Calculated properties

When the gas-phase protolysis InCp + CH3CH2OH → In(CH3CH2O) + CpH is calculated with transition-state theory with Eckart tunneling on r2SCAN-D4//ωB97X-D3(BJ) (remark: the same calculation in ωB97M-V missed its lab check on rates), the log₁₀ of the rate coefficient in cm³ molecule⁻¹ s⁻¹ at 100 °C in the high-pressure limit is -19.5, the log₁₀ of the rate coefficient in cm³ molecule⁻¹ s⁻¹ at 200 °C in the high-pressure limit is -18.3, the log₁₀ of the rate coefficient in cm³ molecule⁻¹ s⁻¹ at 300 °C in the high-pressure limit is -17.6 and the log₁₀ of the rate coefficient in cm³ molecule⁻¹ s⁻¹ at 400 °C in the high-pressure limit is -17.0.

We ran rev-vdW-DF2 on the band of the scissor of AsH2 bonded to Ge (one mode per cell) at the reacting site after the step AsH3(g) → AsH2* + H* (at the two atoms of one dimer (bare Ge and bare Ge)) on clean Si(001)-2×1, with its top two layers of Ge (in-plane cell area of 2.4 nm²) (remark: not checked against measurements; the product may have lower forms) and found that its infrared band strength per cell for out-of-plane polarisation is 0.1 km/mol.

When tetragonal Al1 Ti1 in P4/mmm (L1₀, under negative hydrostatic pressure) is calculated with PBEsol, the mean stress σm in hydrostatic tension at 0.8% mean normal strain is 2.75 GPa, the mean stress σm in hydrostatic tension at 2% mean normal strain is 6.37 GPa, the mean stress σm in hydrostatic tension at 4% mean normal strain is 11.2 GPa, the mean stress σm in hydrostatic tension at 6% mean normal strain is 14.9 GPa, the mean stress σm in hydrostatic tension at 8% mean normal strain is 17.5 GPa and the mean stress σm in hydrostatic tension at 10% mean normal strain is 19.4 GPa.

We ran harmonic transition-state theory on rev-vdW-DF2 on the surface reaction WCl₅* → WCl₄* + Cl* on silicon-terminated tetragonal WSi₂(112) precovered with 4.8 CH₃/nm² (in-plane cell area 1.24 nm²) (remark: this method missed its lab check on clean surfaces' barriers; an adsorbed state may be short-lived; the surface itself rearranges; the layer rearranges into a higher form than its reference, and a lower one may exist; getting through the layer probably has a higher barrier; may be too fast, as any rise to the separated fragments isn't counted) and found that its log10 kf(200 °C) in s⁻¹ is 3.3, its log10 kf(300 °C) in s⁻¹ is 4.8 and its log10 kf(400 °C) in s⁻¹ is 5.9.

When a B atom (bonded to 3 C) of gaseous trimethylborane (BMe3) (isolated, in vacuum) is calculated with CCSD(T) with a fixed core hole on r2SCAN+rVV10 geometries, the B 1s core-level shift with respect to B bound to 3 Cl atoms in gaseous BCl₃ is -3.96 eV.

When the aqueous oxidation of the Si-Si bond of SiF3-SiH(SiH3)2 (a cluster model of silicon) by peracetic acid (3 further explicit waters, etchant at 1 mol/L, multistep oxidation) is calculated with B3LYP-D4/C-PCM (remark: this method missed its lab check), the G(top) − G(bottom) at 25 °C for the two points that set the ωB97M-V barrier is 36.1 kJ/mol.

When a loss peak (mostly the O-H stretch of OH bonded to Hf and two Zr) in the infrared difference spectrum (after less before, reacting groups only, field normal to the surface, 20 cm-1 line width) of the step O-H* + O-HfCl3* → (O)2HfCl2* + HCl (earlier: HfCl4 binds at O-H and loses Cl as HCl) on hydroxylated monoclinic ZrO2(-111), with 4.5 bridging OH per nm² (1.3 nm² cell) is calculated with r2SCAN+rVV10 (remark: such values missed their lab check in r2SCAN+rVV10; the product may have lower forms), the ω_harm is 3716 cm⁻¹.

We ran r2SCAN ΔSCF on r2SCAN+rVV10 geometries on a surface Al atom (bonded to 6 Ru and 4 Al, and to 2 C and Co of the adsorbate; 0.2 Å below the adsorbate-free surface's top heavy atom) beside intact adsorbed dicobalt hexacarbonyl tert-butylacetylene on bare RuAl(110) (coverage 1.00 per nm²) (remark: its lab check passed, but had no case like this; partly dissociated, with a bond stretched by over 18%; at best metastable, as a reacted form is lower) and found that its XPS chemical shift of Al 2p3/2 from the substrate component is 0.63 eV, its initial-state contribution to the Al 2p3/2 core-level shift relative to the substrate peak is 0.67 eV and its final-state (screening) contribution to the Al 2p3/2 binding energy shift from the substrate line is -0.04 eV.

We ran r2SCAN on HSE06 geometries on an O vacancy next to Zr replacing Hf (V_O–Zr_Hf) in m-HfO₂ (charge +1, spin 1/2, on the O site with 3 Hf at a mean 2.08 Å, about C1 symmetry, nucleus: O with 3 Hf at 2.04 to 2.17 Å, 3.73 Å from the atom with the most spin) and found that its e²qQ/h for ¹⁷O is 1.03 MHz and its spin-up minus spin-down electron count in the atom's Voronoi cell is 0.035 electrons.

We ran PBE0-D3(BJ)//ωB97X-D3(BJ) on the product complex of the gas-phase ligand exchange BH(CH3)2 + BH3 → BH2CH3 + BH2CH3 (spin multiplicity 1) (remark: not checked against measurements) and found that its enthalpy minus the summed enthalpies of the isolated reactants, all at 298 K is -155.1 kJ/mol.

We ran r2SCAN on O_i in a-Ga-Zn-O (Ga:Zn = 1:2) (charge 0, as a peroxide ion, with O bonded to Ga at 1.86 Å, Zn at 2.09 Å, and O bonded to Zn at 1.91 Å, Zn at 2.12 Å) (remark: a learned potential made the glass) and found that its length of the O-O bond is 1.500 angstrom, its maximum harmonic wavenumber ν̃_max of the defect atoms, host held fixed is 856 cm⁻¹ and its mean Bader atomic charge QB of the specified O atoms is -0.72 e.

We ran r2SCAN-D4/SMD//B3LYP-D4 on Si-Si bond cleavage in Si(SiH₃)F₂-SiH₃ (a cluster model of silicon) by OH⁻ in aqueous solution (2 additional explicit water molecules, 1 M etchant, associative mechanism) (remark: this method missed its lab check; the change with temperature is unreliable) and found that its log10 of the reaction rate per bond in 1/s from the Eyring equation at 80 °C with 1 M etchant is 6.6.

We ran PBEsol on r2SCAN+rVV10 geometries on a short-circuited Cr(111)/ZrO₂(111)/Cr(111) capacitor with the film in the ferroelectric Pca2_1 phase (6 cation layers in the film, Cr (bcc, Im-3m) strained to the film's in-plane lattice, sharp-interface monodomain model, P defined with respect to cubic fluorite) (remark: the same calculation in r2SCAN+rVV10 missed its lab check; the electrode is strained by up to 6.5%; an electrode reconstructed; sensitive to spin; includes any change in the interface's bonding) and found that its change in electron Schottky barrier height on polarization reversal (P away from minus toward the electrode) is -0.33 eV.

When Mo in an interstitial position (Moᵢ) in zinc-blende GaAs in F-43m (total spin moment of 1 μB in the +1 charge state and 0 μB in the 0 charge state) is calculated with DD-r2SCAN (remark: such barriers missed their lab check, and real ones can be far lower), the classical electron-capture energy barrier from the crossing of the configuration-coordinate curves, initial charge +1 is 0.24 eV, the Marcus barrier height for electron trapping at the defect with charge +1 is 0.17 eV and the hole capture barrier from Marcus theory (initial charge state 0) is 0.69 eV.

We ran PBEsol on r2SCAN geometries on Zn diffusion via vacancies in cubic Ru1 Si1 in Pm-3m (substituting for Si, as a complex with a vacant Si site) (remark: not checked against measurements; activation energies built on it missed their lab check) and found that its migration barrier in all three dimensions is 1.97 eV and its E_saddle,max (solute hops) − E_min (solute–vacancy pair) is 1.97 eV.

We ran LDA on r2SCAN+rVV10 geometries on Zr in place of Hf at the 180° domain wall on (010) in polar orthorhombic (Pca21) Hf0.5Zr0.5O2 (with the tetragonal pattern kept and the polar layers in register, cations ordered in planes that alternate along c, at -1% biaxial strain across the polar axis, charge 0, defect at (0, 0, 0) of the non-polar parent's cell, one defect per 53 Å² of wall) (remark: not checked against measurements) and found that its defect–wall interaction energy, with attraction counted as positive is 0.030 eV and its magnitude of ΔE between the domains on either side of the wall is 0.000 eV.